Computed values

Formula; Space group; Case; Theory; Result
Pd₅CoFe₂; P4/mmm; -; PET-OMat-S (machine-learned potential); atomic volume 14.1 Å^3/atom
CdHgS2; P3m1; -3.6% biaxial strain in the (10-10) plane; Stillinger-Weber (force field); "strain energy per atom 25.56 meV/atom; mean in-plane stress σ∥ (positive = tensile) -4.686 GPa"
TiSn₂Ba₃O₉; P4/mmm; +1.6% biaxial strain in the (100) plane; rigid-ion Morse (force field); atomic volume 13.9 Å^3/atom
half-Heusler FeTaSb; -; -; LDA; bulk elastic modulus 203 GPa